crystal; space group; system; method; remark; result
LaPt4; I4/mmm; -; DFT-HSE06; -; highest zone-centre vibration of the computed cell 184.5 cm⁻¹
FeCo5Ni12; Cmmm; -; PET-OMat-S (machine-learned potential); -; lowest optical phonon at the zone centre (negative if imaginary) 113.8 cm⁻¹
Ir2PdZn4; I4/mmm; Ag substituting for Pd, 1 in 4; r²SCAN+SOC; -; density of states within about 0.4 eV of the Fermi level 0.279 states/eV per atom
ordered Hf0.5Zr0.5V2; F-43m; neutral Hf vacancy, 24 atoms/cell; r²SCAN+SOC; -; density of states within about 0.4 eV of the Fermi level 1.357 states/eV per atom
BaPtZn; P6_3/mmc; -; DFT-r2SCAN; -; "lattice constant a 4.430 Å; lattice constant c 9.204 Å"
NiAu4Cu5; P4/mmm; (110) surface, 4.1 Å film; EAM (force field); -; surface energy 1.4 J/m²
V3CoGaSe8; R3m; As substituting for Se (next to 1 Ga and 3 V), 1 in 16; MS-PBEl; -; "net spin moment of the cell 9.001 μB; largest spin moment on one atom 1.419 μB"
rhombohedral LaAlO3; R-3c; B substituting for Al, 1 in 8; DFT-HSE06; doubtful: it includes the strain energy of another functional's geometry; substitution energy 4.0 eV
CoFeNi3; P3m1; -; PET-OMat-S (machine-learned potential); -; bulk modulus 160 GPa
C6Nb3V2W; Pm; neutral C vacancy (site 6 of 6), 24 atoms/cell; DFT-r2SCAN; -; "mean outward shift of the defect site's first shell of neighbours 0.040 Å; largest shift of a host atom 0.201 Å"
CVZr2 (11-20); P6_3/mmc; 8.0 Å thick layer; DFT-PBEsol; -; work function 3.0 eV
Mo3B2; P4/mbm; Al substituting for Mo (6-fold site), 1 in 18; DFT-r2SCAN; -; "lattice constant a 5.991 Å; lattice constant c 3.156 Å; mean distance from the doped site to its 6 nearest neighbours 2.374 Å; change in volume per atom -0.310 %"
Mo3S6Te2Zr; Imm2; -; rVV10; -; density of states within about 0.4 eV of the Fermi level 0.481 states/eV per atom
Bi2CaSn2; Cmcm; -; PET-MAD-S 1.6 (machine-learned potential); doubtful: it relaxed to a cell whose proportions differ from the given one's by over 8%; lowest optical phonon at the zone centre (negative if imaginary) -38.43 cm⁻¹
B2TiW; Pmc2_1; neutral native B interstitial, 32 atoms/cell; DFT-PBEsol; -; density of states within about 0.4 eV of the Fermi level 0.233 states/eV per atom
C8P4Sn4Ti15W; P3m1; -; DFT-r2SCAN; -; "lattice constant a 6.352 Å; lattice constant c 12.53 Å"
LaIr2GeSi; I4mm; neutral Ge vacancy, 25-atom cell; DFT-PBEsol; -; density of states within about 0.4 eV of the Fermi level 0.447 states/eV per atom
Co3GeHf2; -; (10-10) thin film, roughly 9 angstroms thick, using the ordered phase's crystallographic axes, outermost cobalt atoms replaced by manganese; DFT-HSE06; -; magnetic moment 0.8 μB per atom
Se2Y3 (10-11); R-3c; 8.5 Å thick layer; DFT-r2SCAN; -; density of states within about 0.2 eV of the Fermi level 0.806 states/eV per atom
CrMo2N4W (11-20); P-6m2; 5.6 Å thick layer; DFT-HSE06; doubtful; density of states within about 0.2 eV of the Fermi level 0.347 states/eV per atom
As2Ga2InSb (100); Imm2; 4.2 Å thick layer; DFT-PBEsol; -; surface energy 0.5 J/m²
Cu2PtRh; Cm; Au substituting for Pt, site fraction 1/9; DFT-HSE06; -; density of states within about 0.4 eV of the Fermi level 0.552 states/eV per atom
PRbS3; Immm; neutral S vacancy (3-fold site), 40 atoms/cell; DD-r²SCANH; -; "computed widest gap near the Fermi level 4.115 eV; computed gap between filled and empty levels 4.115 eV"
C5Ti3V2; -; (010) thin film, approximately 8 Å thick, with Cr on the outermost Ti sites; MVS; -; magnetic moment 0.2 μB per atom
LaB2C; R-3m; -; DFT-PBEsol; -; volume 13 Å³ per atom
Al2Ge2O8Sr; P-3; S substituting for O (2-fold site), site fraction 1/24; DFT-r2SCAN; -; substitution energy 3.8 eV
ordered Mo0.25W0.75Te2; Imm2; -; rev-vdW-DF2; -; formation energy -0.1 eV per atom
NiPdRu2Si4; Pm; -; DFT-HSE06; -; density of states within about 0.4 eV of the Fermi level 0.184 states/eV per atom
MgSiTe4Tl2 (100); I-42m; 4.2 Å thick layer; DFT-PBEsol; -; surface energy 0.2 J/m²
AgPt2Zr; I4/mmm; Ga substituting for Pt, site fraction 1/16; DFT-PBEsol; -; density of states within about 0.4 eV of the Fermi level 0.370 states/eV per atom
HfTi3Se8; P1; -; DFT-HSE06; -; formation energy -1.1 eV per atom
MnFeNi2; Pmmm; -; DFT-r2SCAN; "not the ground state; doubtful: it includes the strain energy of another functional's geometry"; formation energy 0.0 eV per atom